Ti impurity at the Σ9 (221)[1-10] symmetric tilt grain boundary in face-centered cubic Cu, one solute atom per 0.77 nm²
functional: r2SCAN meta-GGA
remark: only its sign was checked against measurements
Rice-Wang change in the work of separation per solute atom (negative if embrittling) (solute left where the cleavage finds it): 0.51 eV
change in the work of separation per area (solute left where the cleavage finds it): 0.11 J/m²

isolated neutral B–Xe atom pair, lowest electronic state found, classical scattering by the repulsive part of the potential, Xe striking B at rest, by laboratory energy
functional: scalar-relativistic r2SCAN
remark: not checked against measurements
nuclear stopping cross section (at 1315 eV): 572 eV Å²
nuclear stopping cross section (at 3944 eV): 909 eV Å²
nuclear stopping cross section (at 13146 eV): 1360 eV Å²
nuclear stopping cross section (at 39437 eV): 1700 eV Å²

layer of O adatoms on the Si-terminated C49-TiSi<sub>2</sub>(021) surface (a < c < b setting), 1.36 nm² cell
functional: r2SCAN+rVV10//rev-vdW-DF2
remark: not checked against measurements; the surface itself rearranges; lies above a mixture of thinner and denser layers in rev-vdW-DF2; may be far too high, as forms that rebuild the surface were set aside
mean formation energy per adsorbate (13.3 per nm², against O2(g)): -3.80 eV

adsorbate-free Mo(110), surface Mo atom (bonded to 10 Mo, and to O of the adsorbate; 0.1 Å above the adsorbate-free surface's top heavy atom) beside intact adsorbed SiMe3(OMe), coverage 0.89 per nm²
functional: PBEsol ΔSCF on r2SCAN+rVV10 geometries
remark: its lab check passed, but had no case like this
core-level Mo 3d5/2 binding energy (from the Fermi level, calibrated to one measured line): 227.85 eV
core-level Mo 3d5/2 binding-energy shift (relative to the substrate's own line): -0.04 eV

gas-phase Hf(OH)<sub>4</sub> fragmentation yielding Hf(OH)<sub>3</sub> and OH
functional: B2GP-PLYP-D3(BJ)//ωB97X-D3(BJ)
remark: not checked against measurements
bond dissociation energy at 0 K: 5.66 eV

the aqueous cleavage of the Si-O bond of SiF3-OSO2OH (a cluster model of SiO2 in sulfuric acid) by H3PO4, 3 further explicit waters, etchant at 1 mol/L, associative path
functional: ωB97M-V/SMD//B3LYP-D4
remark: this method missed its lab check
gas-phase electronic part of the Gibbs energy barrier at 25 °C: 48.8 kJ/mol
continuum solvation part of the Gibbs energy barrier at 25 °C: 4.0 kJ/mol
zero-point part of the Gibbs energy barrier at 25 °C: -12.8 kJ/mol
thermal enthalpy part of the Gibbs energy barrier at 25 °C: 2.0 kJ/mol
entropic (-TΔS) part of the Gibbs energy barrier at 25 °C: -4.7 kJ/mol

splitting of chemisorbed MoCl<sub>5</sub> into adsorbed MoCl<sub>4</sub> and a chlorine adatom on Si-terminated Mo<sub>5</sub>Si<sub>3</sub>(110)
functional: rev-vdW-DF2
remark: this method missed its lab check; it probably has a faster way to split
activation barrier from the adsorbed reactant: 0.13 eV
energy of the transition state relative to the gas-phase reactant: -3.78 eV

low-density amorphous InGaZnO<sub>4</sub> (5.24 g/cm³), O atom (neighbours Ga at 1.86 Å (which has 3 O), Zn at 2.06 Å (5 O), Zn at 2.16 Å (4 O), In at 2.19 Å (5 O); 2.7 Å from the defect) at interstitial H (charge -1; as H on metal; nearest metals Ga at 1.6 Å, Ga at 2.5 Å, In at 2.7 Å, Ga at 3.2 Å and Ga at 3.8 Å)
functional: r2SCAN meta-GGA
remark: such values missed their lab check; a learned potential made the glass; usually not the lowest form at this charge
quadrupole coupling C_Q of ¹⁷O: 4.69 MHz
field-gradient asymmetry η: 0.41

amorphous In-Ga-Zn oxide (In:Ga:Zn = 2:1:1), Zn atom (bonded to 4 O; to 5 O without the defect; 2.10 Å from the defect) at an O vacancy (charge +2; the missing O was bonded to 1 In, 1 Ga and 1 Zn; nearest metals Ga at 2.1 Å, Zn at 2.1 Å, In at 2.3 Å, In at 3.7 Å and In at 3.8 Å)
functional: r2SCAN meta-GGA
remark: not checked against measurements; a learned potential made the glass; without the cell's charged background, about 0.2 eV higher per unit of positive charge; with the core hole its sign may differ
initial-state Zn 1s binding-energy shift (relative to its element's mean in the defect-free film): 0.73 eV
initial-state Zn 1s binding-energy shift (relative to the same atom without the defect): 1.01 eV

gaseous W(C6H6)(CO), name: (benzene)(carbonyl)tungsten
functional: ωB97M-V//ωB97X-D3(BJ)
remark: not checked against measurements; a ground state's spin is unsure
adiabatic electron affinity: 0.84 eV

bare Ag(111) substrate, ordered monolayer of the thiol C6H5F9S (R-SH → RS* + ½ H2, R = 1H,1H,2H,2H-perfluorohexyl), 3.47 molecules per nm², 1 per cell
functional: r2SCAN+rVV10 on rev-vdW-DF2 geometries
remark: not checked against measurements
work function of the uncoated surface: 4.51 eV

amorphous Al<sub>2</sub>O<sub>3</sub> surface with an OH density of 7.2 nm⁻², HfCl4 adsorbed on a full inhibitor layer of ethanol (bound by EtOH + OH* → C2H5O* + H2O; 5.4 per nm²), less one molecule per cell,, 1.11 nm² cell, gas at 10 Pa
functional: transition-state theory on HSE06-D3(BJ)//r2SCAN+rVV10
remark: not checked against measurements; one patch of a glass that a learned potential made; the slab has a lower form; with estimated vibrations
log10 of the equilibrium fractional coverage by the intact molecule, ignoring reactions (250 °C): 0.0